Calculated properties

formula	system	theory	remark	standard deviation over sites of the vertical charge transition level above the VBM, charge +1 to 0 [eV]
amorphous Si3N4	N vacancy	HSE06	this method missed its lab check in oxides; a learned potential made the glass; only 5 of 12 sites gave a value	0.29